Calculated properties

According to DFT-r2SCAN, Sc₅Co (C2/m) has a minimum distance from Co to its nearest neighbors of 2.614 Å and a d_max from Co to its first coordination shell of 2.808 Å.

At the DFT-PBEsol level, FeCoPtNi (P2/m) shows a minimum distance from Co to its nearest neighbors of 2.539 Å and a d_max from Co to its first coordination shell of 2.634 Å.

At the DFT-r2SCAN level, Sc₃Zr₂Co₂ (C2/m) shows a minimum distance from Co to its nearest neighbors of 2.479 Å and a d_max from Co to its first coordination shell of 2.790 Å.

At the DFT-PBEsol level, Sc2Fe2CoAl (C2/m) shows a minimum distance from Co to its nearest neighbors of 2.451 Å and a d_max from Co to its first coordination shell of 2.469 Å.

At the DFT-HSE06 level, Cs2CoSeSF (Cm) shows a minimum distance from Co to its nearest neighbors of 2.408 Å and a d_max from Co to its first coordination shell of 2.458 Å.

At the DFT-PBEsol level, Fe₂Co₇Pt₃ (Cm) shows a minimum distance from Co to its nearest neighbors of 2.397 Å and a d_max from Co to its first coordination shell of 2.804 Å.

At the DFT-PBEsol level, CoNi5 (P2/m) shows a minimum distance from Co to its nearest neighbors of 2.434 Å and a d_max from Co to its first coordination shell of 2.449 Å.